At the ωB97M-V//PBE0-D3(BJ) level, the gas-phase reaction LaCp2(tBu) → LaCp2 + tBu (remark: not checked against measurements) shows a bond dissociation energy at 298 K (as an enthalpy) of 239.1 kJ mol⁻¹, a ΔG_rxn at 298 K and 1 bar of 181 kJ mol⁻¹, a ΔG_rxn at 500 K and 1 bar of 141 kJ mol⁻¹ and a ΔG_rxn at 700 K and 1 bar of 102 kJ mol⁻¹.

At the RPBE on rescaled r²SCAN geometries level, a freestanding 0.5-nm-thick (010)-oriented thin film of NiSi [Pnma, no. 62] (3-layer slab at 300 K, current in the [001] direction) (remark: not checked against measurements) shows a ballistic conductance per unit width at E − E_F = -0.2 eV of 4.10 G₀/nm, a ballistic conductance per unit width at E − E_F = -0.1 eV of 4.17 G₀/nm, a ballistic conductance per unit width at E − E_F = +0.1 eV of 5.16 G₀/nm and a ballistic conductance per unit width at E − E_F = +0.2 eV of 5.66 G₀/nm.

At the r²SCAN-D4//ωB97X-D3(BJ) level, the gas-phase ion-pair formation e⁻ + Ti(NMe2)(OH) → Ti(OH)⁺ + NMe2⁻ + e⁻ (remark: not checked against measurements; an electronic state is unsure) shows a thermochemical threshold at 0 K of 9.56 eV.

At the r²SCAN ΔSCF on r²SCAN+rVV10 geometries level, a C atom (in C5H7O2; bonded to H and 2 C) of reacted acetylacetone (enol) (split into C5H7O2 (on Si) and H (on O)) on dried amorphous SiO2, with strained, exposed Si and 1.4 free OH per nm² (coverage 0.69 per nm²) (remark: not checked against measurements; one small patch, and a learned potential made the glass; the surface is metastable, as it has a lower form; other products may be lower) shows a ΔBE(C 1s) vs. C bonded to H and 2 C in Hacac(g) of 0.81 eV, an initial-state part of the C 1s shift (relative to C bonded to H and 2 C in gaseous Hacac) of 1.61 eV and a final-state (screening) part of the C 1s shift (relative to C bonded to H and 2 C in gaseous Hacac) of -0.80 eV.

According to RPBE, Ru on Au(110) in pseudomorphic registry (remark: the same calculation in r2SCAN+rVV10 missed its lab check on wetting) has a layer 1 addition energy per atom, relative to the equilibrium bulk metal (negative: wets) of 2.04 eV, a formation energy per atom of monolayer 2 relative to the unstrained bulk metal of 0.59 eV, a γ(1 ML/substrate) − γ(bare substrate), with μ_metal = E_bulk of 2.62 J/m^2, a mean adatom binding energy in the first ML, gas-phase atom reference (positive = bound) of 3.94 eV and a ΔE_bury per atom (first ML beneath one substrate layer) of -0.52 eV.

At the HSE06 ΔSCF on r²SCAN geometries level, a hydroxyl's O at interstitial H (charge +1) in amorphous In-Ga-Zn oxide (In:Ga:Zn = 4:1:1) (remark: a learned potential made the glass; without the cell's charged background, about 0.2 eV higher per unit of positive charge; some sites aren't minima in HSE06; some sites include a lasting rearrangement of the glass) shows a mean shift in O 1s core-electron binding energy (ΔCEBE) across 16 sites, measured from the oxygen average in the defect-free film of 1.54 eV, a ΔBE(O 1s) relative to the O mean in the defect-free film (min of 16 sites) of 0.90 eV, a maximum ΔE_B(O 1s) over 16 sites, referenced to the mean for O in the defect-free film of 2.39 eV, an average O 1s binding energy shift of the 3 O atoms coordinated by 2 In, with respect to the O average in the defect-free film of 1.15 eV, a relative O 1s binding energy (O mean in the defect-free film set to zero), mean across the 5 sites with 2 In + 1 Zn coordination of 1.56 eV and an average O 1s binding energy shift of the 5 O atoms coordinated by 3 In, with respect to the O average in the defect-free film of 1.74 eV.

At the LC-ωPBE-D3(BJ)/SMD//B3LYP-D4 level, the aqueous cleavage of the Si-O bond of Si(OH)2F-OSi(OH)3 (a cluster model of SiO2) by water (helped by F⁻) (3 further explicit waters, etchant at 1 mol/L, associative path) (remark: this method missed its lab check) shows a Gibbs free energy of activation ΔG‡ at 25 °C for the greatest climb from the reactants or any previously reached minimum of 59.5 kJ mol⁻¹ and a log10 of the pseudo-first-order Eyring rate constant per bond in s⁻¹ at 25 °C and 1 mol/L etchant of 2.4.

According to harmonic transition-state theory on optB88-vdW//rev-vdW-DF2, CH3C(C)C(CH)CH3(ads) → CH3C(C)C(C)CH3(ads) + H(ads) on the Ru(10-11) surface (remark: the same calculation in rev-vdW-DF2 missed its lab check on barriers) has a log10 of the forward rate constant in s⁻¹ at 200 °C of 9.6, a log10 of the forward rate constant in s⁻¹ at 300 °C of 10.3, a log10 of the forward rate constant in s⁻¹ at 400 °C of 10.8 and a log₁₀(k_−1/s⁻¹), reverse step, per site with θ = 1 for each reacting adsorbate, T = 300 °C of 5.3.

According to a collision-limit estimate on r²SCAN-D4//PBE0-D3(BJ) with Lindemann falloff, the gas-phase reaction Al(CH3)I2 → AlI2 + CH3 (remark: not checked against measurements) has an upper-limit log10 k (k in s⁻¹) at 300 °C with 100 Pa of N2 as bath gas of -10.5.

At the optB88-vdW//rev-vdW-DF2 level, flake-C10 adsorbed on Rh(111) (flake-C10: two fused rings of six bare carbon atoms) (remark: the same calculation in rev-vdW-DF2 missed its lab check) shows an E_form using CH4 gas and H2 gas as references of 17.56 eV.

According to LDA, wurtzite GaN with Ca on 12.5% of the cation sites and Hf on 12.5% of the cation sites (stress-free, one quasi-random Ga36Ca6Hf6N48 cell, single domain) (remark: not checked against measurements) has an e33 of 1.43 C/m2, an e31 of -0.51 C/m2, an e15 of -0.29 C/m2 and an e31,f of -1.17 C/m2.

At the HSE06-D3(BJ)//r²SCAN+rVV10 level, the etch step CH3Cl(g) → CH3 (on 1 O) + Cl (on 1 Ti) (CH3Cl breaking its C-Cl bond) on clean (110) facet of rutile-structured TiO2 (A = 1.15 nm² per surface cell) (remark: not checked against measurements; sensitive to the slab's thickness) shows a ΔE_ads before reaction (negative if bound) of -0.74 eV and an E(product) − E(separated reactants) of -1.43 eV.